CeAuGe (11$\bar{2}$4) in P6$_{3}$mc by DFT (r2SCAN) -> surface energy 1.10 J/m²
Al4C2SeS in I-4 by HSE06 with spin-orbit coupling -> coefficient of the k-linear term in the conduction-band-edge spin splitting calculated with HSE06 0.01 eV Å, relative weight of the Rashba component in the HSE06 conduction-band-edge spin texture 0.00 %, valley splitting Δ$_{v}$ of the valence band edge at the HSE06 level 0.000 meV, offset of the smallest direct gap above the band gap from the HSE06 hybrid functional with spin-orbit interaction 0.00 eV
RbYZnTe3 in Cmcm by an optimally tuned hybrid (PBE-based) -> tuned short-range Fock exchange fraction α 38.4 %, Wannier function spread (tuning orbital) 3.08 Å²
LiSbTe$_{2}$ in R$\bar{3}$m by hybrid DFT (HSE06) -> calculated bandgap energy 1.12 eV
La$_{15}$Ni$_{20}$HP$_{20}$O$_{10}$ in I4, non-spin-polarized by DFT (r2SCAN) -> mass density 6.31 g/cm3, cohesive energy E$_{c}$ 5.47 eV/atom, N(E$_{F}$) 0.397 per eV per atom
Ca2Al2O5 in Ima2, ion: Pb2+ by r2SCAN with spin-orbit coupling, ΔSCF -> Stokes shift of the Pb²⁺ emission 1.34 eV
CaNb$_{31}$N$_{32}$ (100) in Pm$\bar{3}$m by DFT (r2SCAN) (remark: perhaps lowered by a distortion) -> surface energy 1.15 J/m²
ZrGeTe$_{4}$ in Cmc2$_{1}$ by rev-vdW-DF2 -> crystal elongation from the Wulff construction 1.82
Gd$_{4}$Te$_{7}$ in P2 by DFT (r2SCAN) -> maximum local magnetic moment 7.06 μ_B, saturation magnetic polarisation J$_{s}$ 0.00 T, energy advantage of parallel spin alignment over the best alternative arrangement -3 meV per magnetic atom
HgGaSbTe in R3m by hybrid DFT (HSE06) -> calculated direct band gap 0.23 eV, calculated E$_{gap}$ with SO coupling 0.00 eV
NaScSi2O6 in C2/c by an optimally tuned hybrid (PBE-based) -> calculated difference between the minimum direct gap and the fundamental gap with the optimally tuned hybrid functional 0.04 eV, tuned short-range Fock exchange fraction α 35.0 %, Wannier function spread (tuning orbital) 0.91 Å²
Zr3Ru4In in R-3m, (10-11) surface by DFT (r2SCAN) -> surface energy 2.37 J/m²